Calculated properties

DFT-r2SCAN predicts that the neutral point defect Va_Ge (site 3 of 4) in ordered Sn0.375Si0.125Ge0.5 [P3m1] (relative to the pure elements, supercell of 32 atoms) (remark: doubtful: it includes the strain energy of another functional's geometry) has an E_form of 2.08 eV.
PET-OMAD-S (machine-learned potential) predicts that the neutral point defect Va_N (next to 6 Mo) in ordered W0.25Mo0.75N [P-3m1] (relative to the pure elements, supercell of 32 atoms) has an E_form of 1.60 eV.
PW91 gives the neutral point defect Ge_Hf in hafnium germanate (HfGeO4) [Cmmm] (biaxial ε∥ = -0.8%, (010) plane in the ordered lattice's basis, cell size 24 atoms, μi at pure-element values) (remark: doubtful: it includes the strain energy of another functional's geometry) an E_form of 5.60 eV.
BLYP+D3(BJ) predicts that the neutral point defect Va_Zn in beryllium zinc oxide Be3ZnO4 [I-42m] ((001) biaxial strain ε = +0.5%, 32-atom cell, relative to the pure elements) has an E_form of 5.78 eV.